Calculated properties

DFT-r2SCAN run on trigonal CsAsTeO6 in P312 finished: mean atomic volume = 16.7 Å³ per atom
rev-vdW-DF2 run on orthorhombic Ta2RuH in Immm finished: net magnetic moment μ = 0.00 Bohr magnetons per atom
DFT-r2SCAN run on cubic La2Sn2O7 in Fd-3m finished: net magnetic moment μ = 0.00 Bohr magnetons per atom
perturbation theory (r2SCAN) run on tetragonal AuInSiTe4 in I-4, temperature: 900, bands: hse06, carriers: electrons, doping: 19 finished: electronic relative permittivity ε_el provided to AMSET = 11.1